Crystal & Case & Functional & Remark & Result \\
\hline
Si–Si oxidation in SiH$_2$(OH)–SiH(SiH$_3$)$_2$ (Si cluster model) by CH3COOOH(aq) & 3 more waters included explicitly, 1 mol dm⁻³ etchant, oxidation proceeds stepwise & PBE0-D3(BJ)/SMD//B3LYP-D4 & this method missed its lab check & free energy of the pre-reaction complex with respect to the isolated reactants at 25 °C 18.1 kJ/mol; free-energy difference at 25 °C (first intermediate, an adduct, minus separated reactants) 66.1 kJ/mol; ΔG(IM2) relative to isolated reactants (adduct, T = 25 °C) 34.0 kJ/mol; Gibbs energy of the third transition state relative to the separated reactants (Si-O forms, Si-Si breaks, O-O breaks and 2 H transfers, 25 °C) 72.8 kJ/mol; Gibbs free energy of the product complex relative to the separated reactants at 25 °C -474.3 kJ/mol \\
the aqueous cleavage of the B-O bond of [B(OH)F2-OSiH3]⁻ (a cluster model of borosilicate glass) by H3PO4 & 3 further explicit waters, etchant at 1 mol/L, dissociative path & ωB97M-V/SMD//B3LYP-D4 & this method missed its lab check & free energy of the pre-reaction complex with respect to the isolated reactants at 25 °C 6.4 kJ/mol; Gibbs energy of the first transition state relative to the separated reactants (B-O breaks and H transfer, 25 °C) 58.4 kJ/mol; free energy of the bond-cleaved intermediate (no replacement group bound) with respect to the isolated reactants at 25 °C 54.4 kJ/mol; Gibbs free energy of the product complex relative to the separated reactants at 25 °C 6.7 kJ/mol \\